{"compound": "gas-phase dissociative ionization e⁻ + InCpCl2 → InCl2⁺ + Cp + 2 e⁻", "method": "r2SCAN-D4//ωB97X-D3(BJ)", "remark": "not checked against measurements", "thermochemical threshold energy at 0 K [eV]": 10.29}
{"compound": "(2×1)-reconstructed Si₀.₅Ge₀.₅(100) with each dimer atom capped by one H", "system": "reaction Ge-H* + SiH2Cl2 → Ge-SiH2Cl* + HCl, surface cell area 1.22 nm²", "method": "optB88-vdW//r2SCAN+rVV10", "remark": "r2SCAN+rVV10 missed its lab check on barriers; one random arrangement of the alloy", "activation barrier (from the adsorbed state) [eV]": 1.59, "transition-state energy (relative to the separated reactants) [eV]": 1.20}
{"compound": "gas-phase TiCl₃I fragmenting into TiCl₃ and atomic iodine", "method": "ωB97M-V//ωB97X-D3(BJ)", "remark": "not checked against measurements; unsure, as CCSD(T) disagrees", "bond dissociation energy at 0 K [eV]": 2.02}
{"compound": "intermetallic ScNiGa₂", "space_group": "Cmcm", "system": "r2SCAN-relaxed structure, a < c < b", "method": "DFT-HSE06", "ballistic conductance per area (across the (111) plane) [×10¹⁵ S/m²]": 0.544}
{"compound": "amorphous In-Zn oxide (In:Zn = 1:3)", "system": "O atom (bonded to 4 Zn; 3.78 Å from the defect) at interstitial H (charge -1; as a hydroxyl; nearest metals Zn at 2.2 Å, In at 2.4 Å, Zn at 2.5 Å, In at 2.6 Å and Zn at 2.6 Å)", "method": "DFT-r2SCAN", "remark": "not checked against measurements; a learned potential made the glass; it may ionize in a larger cell; metals trap two of the electrons, and in HSE06 such forms are almost never as stable as charge +1; includes a lasting rearrangement of the glass; without the cell's charged background, about 0.2 eV higher per unit of positive charge; with the core hole its sign may differ", "initial-state O 1s binding-energy shift (relative to its element's mean in the defect-free film) [eV]": 0.13, "initial-state O 1s binding-energy shift (relative to the same atom without the defect) [eV]": 0.03}
{"compound": "wurtzite AlN", "space_group": "P63mc", "system": "vacancy of N, net spin 1 μB at charge 0 and 0 μB at charge -1", "method": "DD-r2SCAN + one-dimensional multiphonon theory with HSE06 coupling", "remark": "the spin is unsure; a lower electronic state was found; such values missed their lab check badly, and real capture can be far faster", "direct multiphonon capture cross-section at 300 K (electron capture at charge 0) [cm²]": 2.3e-16}
{"compound": "loss of H⁻ on electron attachment to an isolated CH₂=CF molecule to leave neutral C₂HF", "system": "parent molecule: 1-fluorovinyl radical", "method": "ωB97M-V//ωB97X-D3(BJ)", "remark": "not checked against measurements", "thermochemical threshold energy at 0 K [eV]": 1.39}
{"compound": "InGaZnO4", "space_group": "P2/m", "system": "Al on Ga's site next to interstitial F, Ga and Zn ordered in rows, charge +2, spin 3/2, about C1 symmetry, nucleus: Ga with 5 O at 1.89 to 2.10 Å, 4.38 Å from the atom with the most spin", "method": "PBEsol on HSE06 geometries", "quadrupole coupling eQVzz/h of ⁶⁹Ga [MHz]": 8.52, "net spin on the atom (in its Voronoi cell) [electrons]": -0.006}
{"compound": "polar o-phase (Pca21) HfO₂ (111) film with 5 layers of metal ions and vacuum on both sides", "system": "polar c axis, coverage of 4 H₂O per 45 Å² on each face", "method": "one-shot HSE06 on r2SCAN+rVV10 orbitals and geometries", "remark": "the same calculation in r2SCAN+rVV10 missed its lab check; includes the effect of the field from its faces' net charge", "energy change from the bare film (per H2O taken up, negative if favorable) [eV]": -1.012}
{"compound": "one Mo atom on free-standing monolayer 1H-WS2 with two neighbouring empty S columns", "system": "at its deepest site", "method": "r2SCAN+rVV10", "Hirshfeld moment of Mo [μB]": 0.00, "net spin moment [μB]": 0}
{"compound": "the reaction Al(CH3)3I* → Al(CH3)3* + I* on Cu(111)", "method": "rev-vdW-DF2", "remark": "this method puts whole depositions too far uphill; an adsorbate has partly split", "reaction energy (each species adsorbed separately) [eV]": -0.28}
{"compound": "interstitial boron at the (211) twin boundary in C11b MoSi₂", "system": "1 solute atom per 0.85 nm²", "method": "DFT-r2SCAN", "remark": "not checked against measurements", "Rice-Wang change in the work of separation per solute atom (negative if embrittling) (solute left where the cleavage finds it) [eV]": -0.38, "change in the work of separation per area (solute left where the cleavage finds it) [J/m²]": -0.07, "free-surface segregation energy from an interstitial site in bulk MoSi2 (negative if bound) (solute left where the cleavage finds it) [eV]": -1.60}
{"compound": "indium arsenide InAs", "space_group": "F4̄3m", "system": "As_In at the (111) intrinsic stacking fault, charge state 0", "method": "r2SCAN (VASP)", "Bader charge of As (on the site nearest the fault plane) [e]": 0.3, "shortest As-As distance (on the site nearest the fault plane) [Å]": 2.635, "displacement of As off its site (on the site nearest the fault plane) [Å]": 0.01, "Bader charge of As (far from the fault) [e]": 0.3, "shortest As-As distance (far from the fault) [Å]": 2.633, "displacement of As off its site (far from the fault) [Å]": 0.00}
{"compound": "inward migration of atomic nitrogen at the (110) surface of molybdenum", "system": "N areal density 1.8 nm⁻², initial state: most stable surface site, final state: most stable subsurface site no deeper than 2.15 Å", "method": "rev-vdW-DF2", "overall barrier (without zero-point energy) [eV]": 1.97, "zero-point correction to the barrier [eV]": -0.01, "rate prefactor (300 °C) [s⁻¹]": 5.3e+12}
{"compound": "CO on the Si-terminated (110) surface of Mo₃Si", "method": "RPBE//rev-vdW-DF2", "remark": "the same calculation in rev-vdW-DF2 missed its lab check", "adsorption energy (negative if bound) [eV]": -1.30, "formation energy (against CH4(g), H2O(g) and H2(g)) [eV]": 1.42}
{"compound": "aqueous [In(C5H7O2)(OH)(H2O)3]⁺", "system": "octahedral, singlet, ligand bound by 2 carbonyl O; ligand, in any protonation state: acetylacetonate", "method": "ωB97M-V/SMD//B3LYP-D4 with no outer waters", "lowest Wiberg bond order from In to the ligand's carbonyl O": 0.37, "highest Wiberg bond order from In to the ligand's carbonyl O": 0.38, "Wiberg bond order from In to hydroxide": 0.60, "Wiberg bond order from In to water": 0.26}
{"compound": "amorphous In-Ga-Zn oxide (In:Ga:Zn = 4:1:1)", "system": "O atom (bonded to 2 In and 1 Ga; 3.46 Å from the defect) at interstitial H (charge -1; as a hydroxyl; nearest metals Ga at 2.5 Å, Zn at 2.7 Å, In at 2.7 Å, Zn at 3.1 Å and In at 3.2 Å)", "method": "DFT-r2SCAN", "remark": "not checked against measurements; a learned potential made the glass; it may ionize in a larger cell; metals trap two of the electrons, and in HSE06 such forms are almost never as stable as charge +1; without the cell's charged background, about 0.2 eV higher per unit of positive charge; with the core hole its sign may differ", "initial-state O 1s binding-energy shift (relative to its element's mean in the defect-free film) [eV]": -0.46, "initial-state O 1s binding-energy shift (relative to the same atom without the defect) [eV]": 0.15}
{"compound": "Ir(111)-(2×2) with 0.25 ML of O in fcc sites", "system": "Si atom (in H4NSi3; bonded to 2 H and N, and to 2 Ir of the surface) of reacted trisilylamine (split into H4NSi3 (on Ir and O) and 5 × H (on Ir)), coverage 0.98 × 10¹⁴ cm⁻²", "method": "r2SCAN+rVV10", "remark": "other products may be lower", "shortest bond length Si-H [Å]": 1.48, "longest bond length Si-H [Å]": 1.49, "bond length Si-N [Å]": 1.81, "shortest bond length Si-Ir (to the surface) [Å]": 2.41, "longest bond length Si-Ir (to the surface) [Å]": 2.80, "height above the adsorbate-free surface's top heavy atom [Å]": 1.0}
{"compound": "Al", "space_group": "Fm3̄m", "system": "Zn_Al", "method": "LAK + defect scattering theory", "residual resistivity in the dilute limit [μΩ cm per at.%]": 0.261}
{"compound": "4H-SiC", "space_group": "P63mc", "system": "Cl on C's site, in its lowest form at each charge", "method": "DFT-HSE06", "remark": "its two charges lie on unlike sites or axes; not checked against measurements", "transition level above valence band (+3/+2) [eV]": 1.78, "pressure coefficient of the transition level's height above the valence band (+3/+2) [meV/GPa]": 7, "pressure coefficient of the transition level's depth below the conduction band (+3/+2) [meV/GPa]": -4}
{"compound": "C", "space_group": "Fd3̄m", "system": "interstitial sodium at a coherent (111) twin boundary, charge state +1", "method": "DFT-r2SCAN", "remark": "not checked against measurements", "segregation energy (on the lowest site in the fault, negative if bound) [eV]": -3.078}
{"compound": "the gas-phase dissociative electron attachment e⁻ + SiMe2Cl → SiMe2⁻ + Cl", "method": "CCSD(T)//ωB97X-D3(BJ)", "remark": "not checked against measurements", "thermochemical threshold energy at 0 K [eV]": 3.27}
{"compound": "TeCl(SH) → TeCl + SH (gas phase)", "method": "ωB97M-V//ωB97X-D3(BJ)", "remark": "not checked against measurements", "bond dissociation energy at 0 K [eV]": 2.18}
{"compound": "polar o-phase (Pca21) ZrO₂ (111) film with 3 layers of metal ions and vacuum on both sides", "system": "polar c axis, in-plane lattice parameters relaxed, as-cut surface areas, clean surfaces, faces labeled by the as-cut polarization", "method": "LDA on r2SCAN+rVV10 geometries", "remark": "not checked against measurements", "energy of the crystal that it was cut from relative to the bulk monoclinic (P21/c) phase [meV per cation]": 40.1}